DFT results

When an N atom (in C3H9NSi; bonded to 2 C and Si; accepting an H bond from O) of the adsorbed product of the step O-SiMe2(NMe2)* + H → O-SiMe(NMe2)* + CH4 (earlier: SiMe2(NMe2)2 binds at O-H and loses NMe2 as HNMe2) on hydroxylated α-cristobalite SiO$_2$(101) (single silanols, 4.9 OH/nm²) (at a coverage of 0.61/nm²) is calculated with r2SCAN ΔSCF on r2SCAN+rVV10 geometries (remark: not checked against measurements; the product may have lower forms), the ΔBE(N 1s) relative to N bonded to 2 C and 1 Si in Me2Si(NMe2)2(g) is 0.91 eV, the initial-state N 1s CLS (ref.: N bonded to 2 C and Si in gas-phase BDMADMS) is 1.73 eV and the core-hole screening component of the N 1s XPS chemical shift (relative to N with 2 C and one Si as bonded neighbors in SiMe2(NMe2)2 vapor) is -0.82 eV.
When antisite Si on the N sublattice in beta-trisilicon tetranitride (charge -1, on the N site with 3 Si at 1.73 to 1.74 Å, atom: N with 3 Si at 1.69 to 1.77 Å, 2.8 Å from the defect) is calculated with r2SCAN ΔSCF (remark: such values missed their lab check), the N 1s core-level shift relative to the same site in the perfect crystal is -1.10 eV, the N 1s binding energy minus its site-averaged value in the defect-free lattice is -1.00 eV, the initial-state N 1s binding-energy shift with respect to the corresponding site in the pristine crystal is -0.90 eV and the final-state relaxation contribution to the N 1s BE shift from the perfect-lattice value at the same site is -0.20 eV.